DFT results

- HfNbO4 (001) surface [No. 14], 8.0 Å thick film: GGA-PBE work function φ 3.46 eV